DFT results

DFT-r2SCAN run on O on N's site with added H near the interface of Al2SiO5 on GaN(0001), 4.1 Å into the GaN from interface 1, the Ga face, (0001), of GaN against Al2SiO5 (remark: one site in one model; a metastable level in HSE06; the same calculation in HSE06 missed its lab check) finished: energy of the +1/0 transition level relative to the valence-band edge of GaN = 0.72 eV
LAK on r²SCAN geometries run on Ga-Zn-O in the amorphous phase (Ga:Zn at. ratio 1:2), O atom (bonded to 2 Ga and 1 Zn; 3.37 Å from the defect) at interstitial H (charge +1; as a hydroxyl; nearest metals Zn at 2.3 Å, Zn at 2.4 Å, Ga at 2.5 Å, Zn at 2.8 Å and Zn at 3.0 Å) (remark: such values missed their lab check; a learned potential made the glass) finished: ¹⁷O quadrupolar coupling constant C_Q = 5.11 MHz
RPBE//r²SCAN+rVV10 run on hydrogen-covered Si(001) (2×1 reconstruction, lateral strain −3.0%), neutral N atom on Si's site, 2.22 nm² cell (remark: r2SCAN+rVV10 missed its lab check; includes a rearrangement of the surface; the dopant has lost some of that site's bonds) finished: energy to move the atom from the ninth to the second atomic layer, negative if favourable = -0.58 eV
LAK ΔSCF on r²SCAN geometries run on amorphous InGaZnO4 (cooled at 3 K/ps), nearest metal to an H on metal at an O vacancy holding one H (charge -1; with two electrons trapped on metals) (remark: not checked against measurements; a learned potential made the glass; most sites may ionize in a larger cell; some sites include a lasting rearrangement of the glass; most sites are probably less stable than at charge +1) finished: dispersion (1 s.d.) of gallium 2p core-level shifts among the 7 such sites occupied by gallium = 0.29 eV